Calculated properties

Zn(C2H5)2 + SiH4 → Zn(C2H5)(SiH3) + C2H6 (silylation, gas phase) by ωB97M-V//ωB97X-D3(BJ) => ratio of the Eckart tunneling-corrected to the uncorrected rate constant for the highest TS at 100 °C 6.2, ratio of the Eckart tunneling-corrected to the uncorrected rate constant for the highest TS at 200 °C 2.6, ratio of the Eckart tunneling-corrected to the uncorrected rate constant for the highest TS at 300 °C 1.9, ratio of the Eckart tunneling-corrected to the uncorrected rate constant for the highest TS at 400 °C 1.6
antipolar orthorhombic Pbca HfO2 with a dysprosium cation fraction of 18.8% and a compensating oxygen-vacancy concentration of 4.69% of O sites, fully relaxed, single Hf26Dy6O61 SQS by r²SCAN+rVV10 (remark: not checked against measurements; a more distorted form of the stress-free antipolar phase is lower) => min(apc, bpc, cpc) 5.074 Å, intermediate pseudocubic lattice constant 5.123 Å, longest pseudocubic lattice parameter 5.247 Å
β-Si3N4 (space group #176), chromium substituting for silicon (Cr_Si), charge 0, spin 1, about Cs symmetry, nucleus: Si with 4 N at 1.73 Å, 3.04 Å from the atom with the most spin by HSE06 (remark: the isotropic part lacks core polarization) => isotropic hyperfine constant a(²⁹Si) -5.59 MHz, axial component b of the ²⁹Si hyperfine tensor (A∥ = a + 2b) -0.85 MHz
first transition state in the aqueous cleavage of the Si-N bond of Si(OH)3-N(SiH3)2 (a cluster model of silicon nitride) by HF with HCl, 3 further explicit waters, etchant at 1 mol/L, its parts already together, associative path; at this point: Si-F forms and H transfer by ωB97M-V/SMD//B3LYP-D4 => Wiberg bond order between the central Si and the leaving N 0.50, IAO net charge q(Si) of the central atom 1.88 e, IAO charge on the leaving N -1.10 e, Wiberg bond index (WBI) for the incipient Si–F bond 0.16
gas-phase dissociative electron attachment e⁻ + BH3(PMe3) → BH2(PMe3) + H⁻ by B2GP-PLYP-D3(BJ)//ωB97X-D3(BJ) (remark: not checked against measurements) => thermochemical threshold at 0 K 3.36 eV
N-decorated Σ5 (210)[001] symmetric tilt grain boundary in bcc Mo, number of solute atoms per unit GB area = 1.13 nm⁻² by RPBE (remark: the same calculation in r2SCAN missed its lab check) => impurity segregation energy at its preferred segregation site, relative to its preferred site in bulk molybdenum (negative if bound) -2.06 eV
gaseous SbO2(OH), name: hydroxodioxoantimony by ωB97M-V//ωB97X-D3(BJ) => positive-ion energy change on relaxing from the neutral's geometry -0.47 eV, negative-ion energy change on relaxing from the neutral's geometry -1.37 eV
m-ZrO2, germanium substituting for zirconium (Ge_Zr), N↑ − N↓ equivalent to 1 μB at q = -1 and 0 μB at q = -2 by HSE06 (remark: one charge is never the lowest (negative U); the host also self-traps holes; such energies were too low in their lab check) => classical (Franck-Condon) emission energy for radiative hole capture at charge -2 2.34 eV, vertical photoionisation energy for hole release from charge state -1 4.61 eV
gas-phase ion-pair formation e⁻ + SnMeF3 → SnF3⁻ + CH3⁺ + e⁻ by r²SCAN-D4//ωB97X-D3(BJ) (remark: not checked against measurements) => thermochemical threshold at 0 K 8.93 eV
gaseous AlMe2(nBu), name: butyldimethylaluminium by CCSD(T)//ωB97X-D3(BJ) => first vertical ionization energy 9.17 eV, adiabatic IE 8.25 eV
gaseous AlMe3, name: trimethylaluminium (TMA) by r²SCAN-D4//ωB97X-D3(BJ) (remark: not checked against measurements; the ion is at best metastable) => adiabatic electron affinity 0.06 eV, anion VDE 0.73 eV
Al-site W in the Σ5 (310)/[001] symmetric tilt GB of NiAl with the CsCl structure, number of solute atoms per unit GB area = 3.86 nm⁻² by r²SCAN + Landauer transport (remark: this method missed its lab check on pure metals' clean boundaries; the solute changed the boundary's structure; may not be converged) => change in specific resistance relative to the clean grain boundary 0.353 fΩ m², AR 0.928 fΩ m², electron reflection coefficient R (mean) 48.1 %, area-normalized Landauer conductance 0.5189 ×10¹⁵ S/m²